| Compound | Symmetry | System | Theory | Remark | Result |
|---|---|---|---|---|---|
| TaNbN2 | P-6m2 | - | PET-OMat-S (machine-learned potential) | - | bulk modulus B_0 338 GPa |
| Mo2S3Te | Cm | free-standing 2D crystal, 1 layer | HSE06@PBE | doubtful | EA 4.2 eV |
| Al2AgCo | P4/mmm | (110) slab, 6.1 Å film | PBE | doubtful | spin polarization ratio near the Fermi energy -35.06 % |
| In2AlAs2Sb | Imm2 | (100) surface, 4.3 Å film | LDA | - | surface energy γ 0.6 J/m2 |
| Hg3ZnS4 | Amm2 | - | PBEsol | - | formation enthalpy -0.3 eV atom⁻¹ |
| WMgO4 | I4_1/amd | (110) slab, 7.1 Å film | PET-MAD-S 1.6 (machine-learned potential) | - | surface energy γ 0.7 J/m2 |
| TaTiSiGe | Pmmn | - | PBEsol | - | mean density of states in a window of roughly ±0.2 eV centred on E_F 0.463 states/eV per atom |
| Ag7CuO4 | R-3m | neutral v_Ag center (site 2 of 3), 24-atom cell | PBE | doubtful: the moment doesn't fit the electron count, so bands are partly filled on this k-mesh | net spin magnetic moment per cell 0.537 Bohr magnetons; largest local spin magnetic moment μ_spin 0.061 Bohr magnetons |
| Ti2SrBaO6 | P4/mmm | - | MACE-MPA-0 (machine-learned potential) | - | atomic volume 13 Å³/atom |
| RuMoN2 | Pnnm | (100) slab, 4.9 Å film | PBE | - | surface energy γ 0.7 J/m2 |
| Ba2S3 | I4_1md | - | PBEsol | - | formation enthalpy -1.7 eV atom⁻¹ |
| Ga3AlSb4 | P-43m | - | PBE | - | maximum zone-centre vibrational frequency of the computational cell 299.1 1/cm; GaSb–AlSb mixing energy (F-43m endmembers as reference) 3.261 meV atom⁻¹ |
| LiNa2N3O6 | Cm | neutral v_O center (site 1 of 2), 24-atom cell, from the pure elements | RPBE | doubtful: it includes the strain energy of another functional's geometry | formation energy 2.5 eV |
| Si3CGe2 | I-4m2 | neutral v_C center, 30-atom cell | PBEsol | - | mean density of states in a window of roughly ±0.4 eV centred on E_F 0.218 states/eV per atom |
| rock-salt HfC | Fm-3m | neutral v_Hf center, 32-atom cell, Hf-rich | PBEsol | - | formation energy 9.5 eV |
| WCu2S2Se2 | Fmm2 | free-standing 2D crystal, 1 layer | PBE+D3(BJ) | - | formation enthalpy -0.2 eV atom⁻¹ |